Simulation summary

Q: What does PET-OMat-S (machine-learned potential) give for a LiGe(001) slab (I4₁/amd) (thickness t = 22.9 Å)?
A: The specific surface energy is 0.40 J/m2.

Task: estimate the DFT (r2SCAN) result for the (11-20) surface of CdSnAs2 (R-3m) (4.0 Å film).
Answer: specific surface energy 0.28 J/m2

Task: estimate the MEAM (force field) result for a Cu₃Ni(112̄0) slab (R3̄m) (thickness t = 7.5 Å).
Answer: specific surface energy 1.52 J/m2

Task: estimate the MACE-MPA-0 (machine-learned potential) result for a ZnK₄P₂(112̄0) slab (R3̄m) (thickness t = 11.3 Å).
Answer: specific surface energy 0.29 J/m2

Q: What does DFT (PBEsol) give for an O3-type sodium thiochromite(112̄0) slab (thickness t = 8.8 Å)?
A: The specific surface energy is 0.94 J/m2.

Q: What does DFT-LDA give for the (11-20) surface of AgInSe2 (P3m1) (6.4 Å film)?
A: The specific surface energy is 0.33 J/m2.

Q: What does PW91 give for the (001) surface of Zr2Ag (I4/mmm) (11.9 Å film) (remark: doubtful: it includes the strain energy of another functional's geometry)?
A: The specific surface energy is 2.24 J/m2.

Task: estimate the DFT (PBE) result for the (110) surface of PtCuAl4 (Cmme) (8.9 Å film) (remark: doubtful: it includes the strain energy of another functional's geometry).
Answer: specific surface energy 1.21 J/m2

Q: What does r²SCAN+rVV10 give for the (010) surface of TaWMo2Si8 (Cmm2) (7.9 Å film) (remark: doubtful: it includes the strain energy of another functional's geometry)?
A: The specific surface energy is 2.59 J/m2.

Task: estimate the DFT (PBE) result for a γ-CuTi(001) slab (P4/nmm) (thickness t = 11.7 Å) (remark: doubtful: it includes the strain energy of another functional's geometry).
Answer: specific surface energy 2.50 J/m2

Q: What does DFT (PBE) give for the (100) surface of TaMo (Cmmm) (6.5 Å film)?
A: The specific surface energy is 3.32 J/m2.

Task: estimate the PBE+D3(BJ) result for an Al₂B₃As₅(112̄0) slab (R3m) (thickness t = 7.2 Å) (remark: doubtful: it includes the strain energy of another functional's geometry).
Answer: specific surface energy 0.92 J/m2

Q: What does MACE-MPA-0 (machine-learned potential) give for a NiTeSe(112̄0) slab (P3m1) (thickness t = 9.2 Å)?
A: The specific surface energy is 0.58 J/m2.

Q: What does DFT (PBE) give for a Rh₂GeSi(100) slab (Pmn2₁) (thickness t = 9.6 Å)?
A: The specific surface energy is 1.49 J/m2.

Task: estimate the SevenNet-l3i5 (machine-learned potential) result for a hcp copper(101̄0) slab (thickness t = 6.6 Å).
Answer: specific surface energy 1.40 J/m2
Experiment gives Cu (Fm-3m) a mean surface energy of 1.72 J/m² (polycrystal).

Q: What does DFT (PBEsol) give for a CsCl-type NiBe(110) slab (thickness t = 5.5 Å)?
A: The specific surface energy is 2.60 J/m2.